First-principles data

Crystal	Space group	Theory	Electronic density of states near the Fermi level (within about 0.2 eV) [states/eV per atom]
Mo4ZrN5	Immm	LDA	0.504